Task: estimate the DFT-LDA result for a (100)-oriented slab of Zn2Ge3O8 (about 10 Å thick, orientation given in the ordered crystal's axes, with magnesium in place of the outermost zinc).
Answer: ionization potential 5.58 eV

Task: estimate the N12 result for Mg2CdZn2Se5 (100) (Imm2) (film 8.2 angstroms in thickness).
Answer: ionization potential 5.67 eV

Task: estimate the DFT (PBEsol) result for AgAlO2 (110) (I-42d) (film 7.0 angstroms in thickness).
Answer: ionization potential 6.04 eV

Q: What does r2SCAN meta-GGA give for RbCl2 (100) (I4/mmm) (film 11.2 angstroms in thickness)?
A: The ionization potential is 5.63 eV.

Q: What does HSE06@PBE give for an atomically thin sheet of Sn2SSe (Pmc2_1) (1 ML)?
A: The ionization potential is 4.84 eV.

Task: estimate the HSE06+D3 result for an atomically thin sheet of InGa3Se3S (Pm) (2 layers thick) (remark: doubtful).
Answer: ionization potential 6.01 eV

Task: estimate the TM result for Pb4CdS5 (001) (I4/m) (film 11.7 angstroms in thickness).
Answer: ionization potential 4.56 eV

Task: estimate the r²SCAN+rVV10 result for an atomically thin sheet of In2SiS3 (P-1) (3 layers thick).
Answer: ionization potential 5.00 eV